Formula	Case	Method	Deformation energy of the surface [eV]	Deformation energy of the adsorbate [eV]	Adsorbate-surface interaction energy E_int at the adsorbed geometry [eV]	Nonlocal dispersion contribution to the adsorption energy [eV]
HNMe2 adsorbed on Ge(110), with one H on each top Ge atom	adsorbed as the whole molecule, 0.74 per square nanometre	r2SCAN+rVV10	0.02	0.00	-0.34	-0.18